First-principles data

Within r2SCAN, CdV2O2F8 (space group P-1) is found to have an E_g (r2SCAN, no SOC) of 3.64 eV.

Within r2SCAN, CaMgAg6 (space group Pmm2) is found to have a volume-normalised absorption cross-section of a small spherical particle in water over 400–700 nm of 33 μm²/μm³ and a volume-normalised absorption cross-section of a small spherical particle in water over 700–1350 nm of 1.7 μm²/μm³.